Calculated properties

At the HSE06 level, As_{Si}-Zn_{Si} in silicon (charge 0, spin 1/2, about Cs symmetry, nucleus: Si with 4 Si at 2.35 to 2.36 Å, 3.81 Å from the atom with the most spin, mean of 2 alike, the lower in isotropic coupling's size of 2 such) (remark: the isotropic part lacks core polarization) shows an isotropic ²⁹Si hyperfine parameter A_iso of -5.37 MHz and a ²⁹Si anisotropic hyperfine parameter b (with A∥ = a + 2b) of -2.54 MHz.